Simulation summary

crystal; space group; case; method; remark; result
orthorhombic W3MoGeSi7; Amm2; (010) biaxial strain, ε = +3%; PET-OMat-S (machine-learned potential); -; volume 14 Å³ per atom
trigonal Pd5Hg; P3m1; (11-20) biaxial strain, ε = +1%; optB88-vdW; doubtful; density of states within about 0.4 eV of the Fermi level 1.219 states/eV per atom
SnSi3Ge4; Cc; -; SCAN; doubtful: it includes the strain energy of another functional's geometry; energy relative to the Cm order with 42% unlike pairs -5.203 meV/atom
tetragonal Ba2ZrTiO6; P4mm; (110) biaxial strain, ε = +1.5%; PBE; -; volume 15 Å³ per atom